unpassivated Re(0001) surface, reaction SiH2Cl2 → SiH2Cl* + Cl* (dissociative adsorption), 1.05 nm² slab cell / r²SCAN+rVV10 / d(Si–Cl) at the TS (bond cleaved): 2.81 Å / lower bound on ν<sub>imag</sub> at the transition state: 190 cm⁻¹